{"formula": "single C atom inserted into amorphous Ta50C25N25", "case": "in one cell, at the highest saddle of the easiest endless path, with nearby atoms C 1.33, Ta 1.96, Ta 2.23, Ta 2.34 Å away", "xc": "r²SCAN", "remark": "a learned potential made the glass", "C imaginary frequency, lowest of 3 modes, frozen-host approximation [cm⁻¹]": 74, "rigid-host ν_vib(C) for the middle of the three modes [cm⁻¹]": 486, "C vibrational frequency (frozen host, highest of three modes) [cm⁻¹]": 1210}